PBEsol gives tetragonal AgNiIn(100) surface (I4mm) (6.3-Å-thick slab) a mean distance to the nearest neighbour of 2.584 Å, a distance between the film's outermost nuclei of 4.610 Å and a shortest distance between two atoms of 2.537 Å. r2SCAN predicts that B3 MgO(110) surface (16.3-Å-thick slab) has a mean distance to the nearest neighbour of 1.946 Å, a distance between the film's outermost nuclei of 14.41 Å and a shortest distance between two atoms of 1.868 Å. PBEsol predicts that the (001) surface of scheelite-type PbWO4 (I41/a) (14.9 Å film) has a mean distance to the nearest neighbour of 1.916 Å, a distance between the film's outermost nuclei of 13.65 Å and a shortest distance between two atoms of 1.753 Å. r2SCAN predicts that the (101) surface of rutile MgF2 (P42/mnm) (7.7 Å film) has a mean distance to the nearest neighbour of 1.936 Å, a distance between the film's outermost nuclei of 6.508 Å and a shortest distance between two atoms of 1.892 Å. PBEsol predicts that tetragonal TaVC$_2$(110) surface (P4/mmm) (8.6-Å-thick slab) has a mean distance to the nearest neighbour of 2.061 Å, a distance between the film's outermost nuclei of 6.589 Å and a shortest distance between two atoms of 1.926 Å. PBE predicts that tetragonal AlIn(101) surface (P4/mmm) (10.3-Å-thick slab) has a mean distance to the nearest neighbour of 2.921 Å, a distance between the film's outermost nuclei of 8.066 Å and a shortest distance between two atoms of 2.764 Å. PBEsol gives orthorhombic TiSiO$_4$(100) surface (Cmmm) (15.6-Å-thick slab) a mean distance to the nearest neighbour of 1.799 Å, a distance between the film's outermost nuclei of 15.08 Å and a shortest distance between two atoms of 1.690 Å. PBE gives trigonal SnO$_2$(0001) surface (P3$_2$21) (6.4-Å-thick slab) a mean distance to the nearest neighbour of 2.004 Å, a distance between the film's outermost nuclei of 3.042 Å and a shortest distance between two atoms of 1.950 Å. PBE gives the (10-10) surface of WAl5 (P6322) (12.8 Å film) a mean distance to the nearest neighbour of 2.695 Å, a distance between the film's outermost nuclei of 11.44 Å and a shortest distance between two atoms of 2.588 Å. PBEsol predicts that rhombohedral MgCu$_3$(11$\bar{2}$0) surface (R$\bar{3}$m) (4.1-Å-thick slab) has a mean distance to the nearest neighbour of 2.475 Å, a distance between the film's outermost nuclei of 3.337 Å and a shortest distance between two atoms of 2.322 Å. PBEsol gives the (11-20) surface of TaRu (R-3m) (8.7 Å film) a mean distance to the nearest neighbour of 2.631 Å, a distance between the film's outermost nuclei of 7.196 Å and a shortest distance between two atoms of 2.537 Å. PBE predicts that monoclinic TiWNi$_4$(100) surface (C2/m) (3.9-Å-thick slab) has a mean distance to the nearest neighbour of 2.577 Å, a distance between the film's outermost nuclei of 2.696 Å and a shortest distance between two atoms of 2.571 Å.